Relaxed structures from a DFT study of these cases:
- N on Si's site with added H near the interface of SiO2 on Si0.75Ge0.25(001) strained to Si
- N on Si's site near the interface of SiO2 on Si0.75Ge0.25(001) strained to Si

They can include metastable forms and reference structures, such as a clean host or a free molecule. Learned potentials proposed many of the starting structures, and made any amorphous part.

A periodic cell (Ge20H7NO69Si112, charge -2), relaxed in HSE06:
209
Lattice="10.8886 0 0 0 10.8886 0 0.5327 0.1803 30.2467" pbc="T T T"
O 2.827 8.224 0.18
O 8.327 2.745 0.279
Si 1.674 7.126 0.632
Si 1.3 1.319 0.739
Si 4.423 4.15 0.668
Si 3.945 9.347 0.668
Si 7.256 1.598 0.801
Si 7.485 7.42 0.805
Si 9.168 9.152 0.794
Si 9.44 3.811 0.881
Si 2.834 5.447 1.879
Si 2.831 0.07 2
Si 8.336 5.56 2.017
Si 0.106 8.228 1.994
Si 5.605 8.242 1.967
Si 5.695 2.807 2.089
Si 8.305 10.899 2.14
Si 0.05 2.63 2.206
Si 1.511 4.096 3.343
Si 4.237 6.812 3.273
Si 4.224 1.439 3.353
Si 7.009 4.189 3.445
Si 9.717 6.839 3.42
Si 1.461 9.59 3.357
Si 6.871 9.586 3.439
Si 9.609 1.344 3.579
Si 2.886 8.212 4.619
Si 2.885 2.792 4.738
Si 8.306 8.218 4.746
Ge 5.538 0.075 4.815
Ge 0.162 5.44 4.799
Ge 5.55 5.493 4.788
Si 8.328 2.839 4.864
Ge 0.114 10.85 4.869
Ge 1.611 6.862 6.114
Si 4.124 9.555 6.101
Ge 1.505 1.438 6.169
Ge 6.968 1.44 6.236
Si 4.208 4.103 6.185
Ge 6.953 6.888 6.206
Si 9.63 9.483 6.232
Si 9.654 4.183 6.287
Si 0.209 8.173 7.504
Si 5.452 8.235 7.485
Si 2.857 10.924 7.53
Si 5.587 2.818 7.589
Si 10.996 2.758 7.584
Si 2.891 5.464 7.572
Si 8.307 10.873 7.605
Si 8.353 5.611 7.693
Si 6.739 9.62 8.836
Si 4.159 1.463 8.864
Si 1.505 4.092 8.908
Si 6.967 4.165 8.947
Si 4.228 6.841 8.946
Si 1.507 9.562 8.879
Si 9.654 1.375 8.954
Si 9.803 7.029 9.052
H 7.35 8.636 9.757
N 9.459 8.373 9.947
Ge 5.422 0.071 10.265
Si 2.895 2.803 10.278
Si 8.293 2.754 10.296
Ge 10.987 5.388 10.294
Si 2.835 8.202 10.272
Ge 11.034 10.877 10.328
Ge 5.686 5.571 10.388
Si 9.652 9.214 11.371
Ge 7.223 7.06 11.645
Ge 1.571 1.394 11.671
Ge 6.895 1.367 11.678
Si 4.284 4.105 11.671
Si 9.631 4.052 11.734
Ge 1.533 6.749 11.687
Si 4.158 9.529 11.698
Si 8.221 10.596 12.77
Si 11.014 2.669 13.033
Si 10.911 8.045 12.985
Si 5.542 8.133 12.967
Si 5.536 2.744 13.133
Si 2.928 5.386 13.07
Si 8.258 5.414 13.08
Si 2.844 10.87 13.126
Si 9.578 1.118 14.095
Si 1.397 9.376 14.29
Si 1.535 4.012 14.383
Si 4.246 6.855 14.377
Si 6.849 9.47 14.355
Si 4.175 1.384 14.534
Si 6.983 4.064 14.477
Si 9.624 6.733 14.467
Si 10.859 10.683 15.537
Si 8.369 2.503 15.57
Si 2.768 8.108 15.699
Si 8.239 8.168 15.748
Ge 11.071 5.368 15.79
Ge 5.762 5.679 15.816
Si 3.001 2.931 15.914
Ge 5.582 10.869 15.857
O 1.003 0.818 16.297
Si 10.027 3.536 16.863
Si 9.381 9.689 17.041
Si 7.306 1.1 17.1
Si 4.189 4.556 17.055
Si 1.793 6.515 17.113
Si 3.946 9.575 17.058
Si 0.767 1.973 17.397
O 2.28 2.566 17.405
Ge 6.914 7.144 17.471
O 3.015 5.555 17.643
O 8.351 10.836 17.643
H 3.044 10.509 17.787
H 9.493 3.884 18.194
O 4.997 3.928 18.335
O 6.831 2.001 18.389
O 9.984 8.902 18.361
O 1.093 7.138 18.454
Si 5.323 8.539 18.586
O 11.181 1.243 18.77
Si 6.314 3.37 19.064
Si 10.614 7.628 19.135
O 7.519 4.457 19.168
O 9.574 6.375 19.2
Si 7.985 6.012 19.359
O 5.908 9.83 19.457
O 4.743 7.526 19.764
Si 10.904 1.244 20.342
O 5.844 3.05 20.57
O 11.009 8.131 20.629
O 9.319 1.191 20.733
O 0.66 2.589 20.936
Si 5.622 10.391 20.943
O 0.674 10.773 20.946
O 4.62 0.765 21.034
O 7.736 6.324 20.962
O 3.255 2.968 21.241
Si 4.711 2.326 21.443
Si 4.56 7.664 21.362
Si 10.905 9.432 21.569
O 7.02 10.89 21.563
O 1.584 4.953 21.665
O 3.038 7.259 21.731
Si 8.575 0.251 21.828
Si 1.784 3.334 21.805
O 4.925 9.189 21.789
O 9.33 9.711 21.843
O 5.52 6.68 22.205
Si 7.019 6.119 22.395
Si 2.32 6.078 22.561
O 6.979 4.563 22.867
O 5.209 2.533 22.975
O 0.759 9.164 22.973
O 8.72 0.942 23.276
O 1.553 2.81 23.315
O 3.458 5.265 23.371
O 7.715 6.962 23.598
O 1.322 6.709 23.657
Si 6.194 3.504 23.813
H 1.984 3.251 24.051
Si 0.652 8.087 24.162
O 10.012 7.78 24.499
Si 8.092 1.224 24.724
O 7.202 2.569 24.657
O 5.326 4.348 24.889
Si 3.924 5.134 24.898
Si 8.577 7.242 24.937
O 7.193 10.83 25.183
O 1.366 8.662 25.473
O 2.745 4.248 25.577
O 4.084 6.59 25.561
O 9.333 1.488 25.725
O 8.739 5.85 25.762
O 7.939 8.389 25.897
O 5.434 8.863 25.985
H 2.832 10.62 26.098
Si 6.881 9.586 26.18
O 0.768 2.723 26.411
Si 4.542 7.682 26.666
Si 2.131 9.457 26.653
Si 10.158 2.267 26.869
Si 2.04 3.602 26.878
O 9.359 3.642 27.211
Si 8.981 5.223 27.236
O 3.225 8.405 27.267
O 3.133 2.661 27.595
O 5.311 4.182 27.667
O 6.924 10.217 27.676
O 5.395 6.858 27.776
O 1.064 9.972 27.754
O 1.625 4.807 27.852
O 10.197 6.055 27.934
O 5.376 1.48 27.999
O 10.337 1.203 28.078
O 7.609 5.404 28.059
Si 4.584 2.859 28.279
Si 6.03 5.478 28.352
Si 6.16 0.27 28.758
Si 0.582 5.565 28.825
Si 11.036 10.806 28.801
O 1.393 6.762 29.538
O 9.944 9.805 29.455
H 7.753 7.356 29.613
O 5.11 10.232 29.564
O 7.225 0.98 29.729
O 4.438 3.169 29.855
O 10.897 4.502 29.878
O 5.78 5.399 29.949
O 1.03 0.421 30.04
H 2.381 2.487 30.054

A periodic cell (Ge20H7NO69Si112, charge +2), relaxed in HSE06:
209
Lattice="10.8886 0 0 0 10.8886 0 0.5327 0.1803 30.2467" pbc="T T T"
O 2.806 8.212 0.194
O 8.314 2.738 0.287
Si 4.4 4.148 0.636
Si 1.649 7.114 0.606
Si 3.924 9.337 0.642
Si 1.263 1.293 0.717
Si 7.239 1.59 0.771
Si 7.44 7.409 0.792
Si 9.133 9.142 0.766
Si 9.435 3.802 0.855
Si 2.808 5.438 1.865
Si 2.801 0.051 1.98
Si 8.312 5.551 1.987
Si 0.08 8.219 1.976
Si 5.558 8.225 1.966
Si 5.673 2.799 2.059
Si 8.282 10.891 2.122
Si 10.926 2.625 2.196
Si 4.189 1.437 3.306
Si 1.489 4.094 3.329
Si 4.171 6.804 3.286
Si 1.441 9.576 3.348
Si 6.982 4.184 3.407
Si 9.692 6.826 3.388
Si 6.843 9.573 3.406
Si 9.594 1.328 3.555
Si 2.865 2.782 4.714
Si 2.801 8.179 4.676
Si 8.284 8.212 4.709
Ge 5.481 0.047 4.76
Si 8.315 2.84 4.819
Ge 0.125 5.43 4.779
Ge 5.521 5.476 4.756
Ge 0.104 10.838 4.851
Ge 1.488 1.432 6.145
Ge 6.867 1.474 6.128
Si 4.088 9.558 6.092
Si 4.166 4.116 6.154
Ge 1.459 6.858 6.198
Ge 6.946 6.87 6.152
Si 9.587 9.485 6.195
Si 9.645 4.155 6.263
Si 8.309 0.075 7.499
Si 5.529 2.798 7.548
Si 5.467 8.201 7.469
Si 2.813 10.898 7.524
Si 11 2.752 7.573
Si 2.852 5.468 7.553
Si 8.284 5.545 7.645
Si 10.92 8.192 7.636
Si 6.563 9.909 8.547
Si 4.148 1.423 8.826
Si 9.634 1.385 8.934
Si 1.508 4.084 8.895
Si 6.957 4.082 8.9
Si 4.192 6.854 8.917
Si 1.483 9.526 8.89
Si 9.592 6.894 9.154
H 7.985 8.484 9.931
Ge 5.483 0.078 10.318
Si 2.871 2.744 10.281
Si 8.309 2.755 10.301
Ge 11.028 5.396 10.329
Ge 5.632 5.486 10.258
Si 2.838 8.196 10.281
Ge 10.934 10.779 10.286
N 8.632 7.916 10.486
Si 9.555 9.213 11.555
Ge 1.526 1.309 11.672
Ge 6.936 1.408 11.715
Si 9.698 4.016 11.727
Si 4.274 4.068 11.684
Ge 1.573 6.754 11.711
Ge 7.149 6.831 11.673
Si 4.166 9.537 11.678
Si 5.65 8.252 12.942
Si 8.225 10.68 12.895
Si 10.963 8.04 13.02
Si 11.071 2.662 13.055
Si 2.97 5.388 13.081
Si 8.415 5.393 13.12
Si 2.879 10.877 13.135
Si 5.561 2.763 13.159
Si 9.639 1.167 14.162
Si 4.369 6.84 14.321
Si 1.448 9.4 14.302
Si 1.587 4.018 14.404
Si 6.905 9.506 14.441
Si 6.997 4.11 14.49
Si 9.681 6.773 14.534
Si 4.2 1.402 14.554
Si 8.408 2.567 15.595
Si 2.867 8.105 15.636
Si 10.921 10.703 15.581
Ge 11.123 5.365 15.812
Si 8.279 8.184 15.813
Ge 5.823 5.72 15.853
Ge 5.591 10.897 15.895
Si 3.042 2.945 15.951
O 1.064 0.875 16.271
Si 10.078 3.556 16.912
Si 7.325 1.15 17.116
Si 4.236 4.578 17.079
Si 1.849 6.548 17.098
Si 3.97 9.572 17.059
Si 9.431 9.73 17.085
Si 0.816 1.974 17.44
O 2.324 2.589 17.426
Ge 6.964 7.164 17.536
O 3.057 5.585 17.625
O 8.39 10.893 17.603
H 3.002 10.495 17.707
H 9.528 3.935 18.221
O 5.067 3.98 18.331
O 6.857 2.041 18.384
O 1.125 7.231 18.374
O 10 8.938 18.389
Si 5.335 8.56 18.62
O 11.202 1.2 18.756
Si 6.36 3.404 19.105
O 7.582 4.475 19.16
O 9.637 6.403 19.183
Si 10.668 7.667 19.156
Si 8.064 6.013 19.417
O 5.907 9.87 19.429
O 4.747 7.536 19.752
Si 10.946 1.249 20.358
O 5.876 3.075 20.584
O 11.091 8.158 20.627
O 9.362 1.2 20.732
O 0.712 2.623 20.853
Si 5.648 10.416 20.946
O 4.655 0.791 21.019
O 7.8 6.328 20.988
O 0.731 10.79 20.961
O 3.288 2.998 21.211
Si 4.575 7.672 21.369
Si 4.73 2.348 21.458
O 7.066 10.891 21.519
O 1.61 4.978 21.64
Si 10.96 9.451 21.597
O 3.057 7.272 21.729
Si 8.613 0.253 21.83
Si 1.811 3.36 21.774
O 4.957 9.198 21.764
O 9.377 9.717 21.819
O 5.553 6.677 22.164
Si 7.042 6.12 22.42
Si 2.339 6.087 22.566
O 6.996 4.565 22.871
O 5.221 2.546 22.983
O 0.788 9.17 23.001
O 8.731 0.934 23.277
O 1.55 2.803 23.262
O 3.481 5.269 23.365
O 7.713 6.977 23.615
O 1.343 6.713 23.661
Si 6.21 3.511 23.829
H 1.977 3.21 24.019
Si 0.664 8.08 24.184
O 10.021 7.765 24.495
Si 8.093 1.213 24.725
O 7.216 2.568 24.662
O 5.341 4.358 24.9
Si 3.929 5.128 24.898
Si 8.586 7.244 24.95
O 7.184 10.824 25.173
O 1.355 8.646 25.51
O 2.753 4.224 25.563
O 4.064 6.578 25.579
O 9.324 1.462 25.741
O 8.727 5.846 25.772
O 7.954 8.391 25.912
O 5.436 8.847 25.971
H 2.808 10.632 26.113
Si 6.878 9.576 26.164
O 0.754 2.714 26.399
Si 4.537 7.68 26.662
Si 2.131 9.455 26.668
Si 10.149 2.258 26.865
Si 2.027 3.592 26.854
O 9.352 3.63 27.229
Si 8.961 5.207 27.236
O 3.236 8.418 27.287
O 3.102 2.652 27.608
O 5.283 4.18 27.681
O 6.907 10.207 27.67
O 1.611 4.801 27.834
O 5.388 6.863 27.788
O 1.076 9.958 27.799
O 5.357 1.479 28.014
O 10.163 6.043 27.964
O 10.338 1.206 28.096
O 7.595 5.386 28.08
Si 4.554 2.854 28.27
Si 6.014 5.478 28.34
Si 6.145 0.26 28.733
Si 0.57 5.551 28.8
Si 11.011 10.792 28.794
O 9.904 9.787 29.446
O 1.374 6.749 29.536
H 7.696 7.342 29.608
O 5.103 10.229 29.574
O 7.209 0.955 29.732
O 4.401 3.159 29.863
O 10.921 4.495 29.897
H 2.358 2.438 30.021
O 5.758 5.403 29.954
O 0.945 0.38 30.105
